Computed values

- Hf2PtGa2 (C2/m), (100) surface, 9.0 Å film: HSE density of states within about 0.2 eV of the Fermi energy 0.519 states/eV per atom